| formula | system | functional | remark | result |
|---|---|---|---|---|
| bare Cu(111) surface | reaction Ru(tmm)(CO)3 → Ru(tmm)(CO)2* + CO* (Ru(tmm)(CO)3 = tricarbonyl(trimethylenemethane)ruthenium) at a full inhibitor layer of imidazole (bound by imidazole → C3H3N2* + ½ H2; 6.1 per nm²), 1.48 nm² supercell, gas pressure 10 Pa | transition-state theory on r²SCAN+rVV10 | not checked against measurements; a higher saddle may lie on the way; a product has no bond to the surface, and might desorb; a surface atom is drawn up, over an unknown barrier; from a constrained structure, not a true saddle; the product can fall back, so it assumes a further step that takes 1 s; with estimated vibrations | log10 of the net rate per site in s⁻¹, ignoring competing reactions (150 °C) -32.0; log10 of the net rate per site in s⁻¹, ignoring competing reactions (250 °C) -28.4; log10 of the net rate per site in s⁻¹, ignoring competing reactions (350 °C) -25.9 |
| bare Ru(0001) surface | reaction [C4H9S]* + Al(iBu)3 → iBu* + [C4H9S]Al(iBu)2 (Al(iBu)3 = triisobutylaluminium) at a full inhibitor layer of butanethiol (bound by BuSH → C4H9S* + ½ H2; 5.7 per nm²), less one molecule per cell,, 1.57 nm² of surface per supercell | optB88-vdW//r²SCAN+rVV10 | not checked against measurements; a higher saddle may lie on the way; an inhibitor lifts off the surface, over an unknown barrier; an unconfirmed saddle | transition-state energy (relative to the separated reactants) 0.99 eV; activation barrier (from the adsorbed state) 2.15 eV |
| SiO₂(101) in the α-cristobalite phase functionalized with Si-H groups at 4.9 nm⁻² | (1-ethyl-1,4-cyclohexadiene)(ethylbenzene)ruthenium adsorbed, 1.63 nm² of surface per supercell | r²SCAN+rVV10 | not checked against measurements | molecular adsorption energy (negative if bound) -0.63 eV |
| Si(100)-(2×1), with one H on each dimer atom, carrying the product of Ru(PhEt)(Et-chd) → Ru(PhEt)* + Et-chd | H2 adsorbed, 1.18 nm² of surface per supercell | transition-state theory on HSE06-D3(BJ)//r²SCAN+rVV10 | not checked against measurements; the precursor's own reaction is doubtful | Arrhenius activation energy of molecular desorption (250 °C) 0.03 eV; log10 of the rate constant of molecular desorption in s⁻¹ (150 °C) 12.1; log10 of the rate constant of molecular desorption in s⁻¹ (250 °C) 12.2; log10 of the rate constant of molecular desorption in s⁻¹ (350 °C) 12.2; log10 of the rate constant of molecular desorption in s⁻¹ (450 °C) 12.2 |
| bare W(110) surface | reaction C4H9S* + H2 → BuSH + H* at a full inhibitor layer of butanethiol (bound by BuSH → C4H9S* + ½ H2; 6.1 per nm²), 1.48 nm² of surface per supercell | optB88-vdW//r²SCAN+rVV10 | r2SCAN+rVV10 missed its lab check on layers' densities and losses; a higher saddle may lie on the way; a lower path may exist | transition-state energy (relative to the separated reactants) 0.87 eV; largest barrier from a minimum on the path itself 1.66 eV |
| disordered RuO2 layer on Ru(0001), with 3.8 OH per nm² (a model of ruthenium's native oxide) | bis(ethylcyclopentadienyl)ruthenium adsorbed, 1.57 nm² cell, gas at 10 Pa | transition-state theory on optB88-vdW//r²SCAN+rVV10 | not checked against measurements; its electronic state is in doubt; one patch of a glass that a learned potential made | log10 of the equilibrium fractional coverage by the intact molecule, ignoring reactions (250 °C) -1.7 |
| amorphous HfO2 with 6.7 OH per nm² | HfCl4 adsorbed on a full inhibitor layer of butanoic acid (bound by nPrCOOH + OH* → C4H7O2* + H2O; 5.0 per nm²), 1.19 nm² cell | transition-state theory on optB88-vdW//r²SCAN+rVV10 | not checked against measurements; one patch of a glass that a learned potential made; with estimated vibrations | log10 of the rate constant of molecular desorption in s⁻¹ (150 °C) 10.3; log10 of the rate constant of molecular desorption in s⁻¹ (250 °C) 11.5; log10 of the rate constant of molecular desorption in s⁻¹ (350 °C) 12.3 |
| clean TiC(100) | reaction C4H9S* → C4H8 + SH* at a full inhibitor layer of butanethiol (bound by BuSH → C4H9S* + H*; 2.5 per nm²), 1.21 nm² of surface per supercell | transition-state theory on rev-vdW-DF2//r²SCAN+rVV10 | r2SCAN+rVV10 missed its lab check on layers' densities and losses | Arrhenius activation energy of the forward reaction (250 °C) 1.20 eV; log10 of the rate constant of the forward reaction in s⁻¹ (250 °C) 3.0 |
| (110) face of molybdenum with a half monolayer of atomic oxygen adsorbed in threefold hollow positions (2×1 periodicity) | bis(cyclopentadienyl)ruthenium adsorbed, 1.12 nm² of surface per supercell | r²SCAN+rVV10 | - | change in the cell's dipole moment on adsorption (positive if its positive end points outward) 0.49 e Å; change in work function on adsorption -0.80 eV; zero-point correction to the adsorption energy 0.02 eV; harmonic entropy of adsorption (250 °C, 1 bar) -157 J/(mol K) |
| bare TiN(100) | MoO2Cl2 adsorbed on a full inhibitor layer of CF3C2H4SH (bound by CF3C2H4SH → C3H4SF3* + ½ H2; 5.6 per nm²), 1.78 nm² cell, gas at 10 Pa | transition-state theory on r²SCAN+rVV10 | not checked against measurements; its electronic state is in doubt; with estimated vibrations | log10 of the equilibrium fractional coverage by the intact molecule, ignoring reactions (400 °C) -11.0 |
| NH₂/NH-terminated amorphous Si₃N₄ (4.3 NH₂/nm², 4.3 NH/nm²) | (1,3-cyclohexadiene)(methylcyclopentadienyl)iridium adsorbed, 1.16 nm² of surface per supercell | transition-state theory on HSE06-D3(BJ)//r²SCAN+rVV10 | not checked against measurements; one patch of a glass that a learned potential made; the slab has a lower form | Arrhenius activation energy of molecular desorption (250 °C) 0.96 eV; log10 of the rate constant of molecular desorption in s⁻¹ (150 °C) 6.7; log10 of the rate constant of molecular desorption in s⁻¹ (250 °C) 8.9; log10 of the rate constant of molecular desorption in s⁻¹ (350 °C) 10.4; log10 of the rate constant of molecular desorption in s⁻¹ (450 °C) 11.4 |
| amorphous MoO3 with 4.1 OH per nm² (a model of molybdenum's native oxide), carrying the product of O-H* + Ru(EtCp)(NC4H4) → O-Ru(EtCp)* + pyrrole | reaction Ru(EtCp)* + H2 → RuH* + EtCpH, 1.46 nm² of surface per supercell | r²SCAN+rVV10 | not checked against measurements; its electronic state is in doubt; one patch of a glass that a learned potential made; the precursor's own reaction is doubtful | reaction energy (from the separated reactants to the separated products) 2.62 eV |
| Co native oxide surface model: wurtzite CoO(0001), 5.7 OH/nm², all bridging | reaction [C4H9O3P]H* + Ru(EtCp)2 → [C4H9O3P]Ru(EtCp)* + EtCpH (Ru(EtCp)2 = bis(ethylcyclopentadienyl)ruthenium) at a full inhibitor layer of butylphosphonic acid (bound by BuPO3H2 → PC4H10O3* + H*; 2.8 per nm²), 1.40 nm² supercell, gas pressure 10 Pa | transition-state theory on optB88-vdW//r²SCAN+rVV10 | not checked against measurements; the separated products may be too high; this method nearly closes the oxide's gap; with estimated vibrations | Arrhenius activation energy of desorption of the gaseous product (250 °C) 1.63 eV; log10 of the rate constant of desorption of the gaseous product in s⁻¹ (250 °C) 3.3 |
| amorphous Al₂O₃ film surface with an areal OH density of 7.2/nm² | diethylzinc adsorbed on a full inhibitor layer of aniline (bound by aniline + OH* → C6H6N* + H2O; 4.5 per nm²), less one molecule per cell,, 1.11 nm² of surface per supercell | optB88-vdW//r²SCAN+rVV10 | not checked against measurements; crowded by its periodic images; one patch of a glass that a learned potential made; the slab has a lower form | molecular adsorption energy (negative if bound) -0.70 eV |